PBEsol+DMFT run on B2 RuAl (Pm-3m) finished: maximum long-time d-shell magnetic moment in the paramagnetic phase = 0.138 μB, highest instantaneous on-site magnetic moment of the d electrons = 1.409 μB
WC run on rhombohedral Cr4GeSe8 (R-3m), chromium-site lead (site 2 of 2), 1-in-8 replacement finished: DOS within ~0.4 eV of EF = 0.532 states/eV per atom, spin polarization near EF = 58.29 %, net spin magnetization integrated over the cell = 18.23 μB, max. atomic spin moment ms = 3.052 μB
r²SCAN run on ScGeSe (P4/nmm), (100) surface, 7.3 Å film finished: valence band maximum below the vacuum level = 5.24 eV
r2SCAN+D3(BJ) run on monoclinic Bi2SbScSe6 (Cm), 2D sheet, 2 ML finished: hole effective mass (harmonic mean over directions) = 1.028 m0
rSCAN run on B2 AlY finished: DOS within ~0.4 eV of EF = 0.394 states/eV per atom
OFR2 run on orthorhombic IrV11 (Immm), (001) facet, slab thickness = 12.5 Å finished: computed Eg = 0.00 eV
GGA-PBEsol run on CaZrP (P4/nmm), (100) surface, 18.5 Å film finished: work function = 3.42 eV
GGA-PBEsol run on WSTe, neutral W-on-Te antisite in a sheet, 48-atom cell, from the pure elements finished: defect formation energy = 5.08 eV
GGA-PBEsol run on orthorhombic AsLaPd (Cmcm) finished: arithmetic mean of the Voigt and Reuss shear moduli = 42.97 GPa, Hill-averaged Young's modulus = 113.1 GPa, Poisson's ratio (Voigt–Reuss–Hill average) = 0.316, polycrystalline longitudinal sound velocity = 4.420 km/s, transverse wave speed cT in a polycrystalline solid = 2.291 km/s, Debye temperature ΘD from the average sound velocity = 273.9 K
r²SCAN run on triclinic Al2AsGa4P5 (P1) finished: volume = 20.7 Å³/atom
GGA-PBEsol run on SrMg4 (I4/m), (110) surface, 5.1 Å film finished: E_surf = 0.65 J m⁻²
vdW-DF-cx run on cubic AlMnNiRh (F-43m), (110) facet, slab thickness = 8.3 Å finished: DOS within ~0.2 eV of EF = 0.537 states/eV per atom, spin polarization near EF = -9.88 %, max. atomic spin moment ms = 3.938 μB